amorphous Al2O3 surface with OH at an areal density of 7.2 nm⁻², F atom (bonded to Xe, and to Al of the surface) of intact adsorbed XeF2, surface coverage 0.90 nm⁻²; HSE06 ΔSCF on r²SCAN+rVV10 geometries (remark: its lab check passed, but had no case like this; one small patch, and a learned potential made the glass; the surface is metastable, as it has a lower form; at best metastable, as a reacted form is lower; less sure, as electrons probably drifted into a level that the hole pulls down); F 1s XPS peak position on a binding-energy scale zeroed at the adsorbate-free surface's vacuum level and calibrated with one measured line 691.08 eV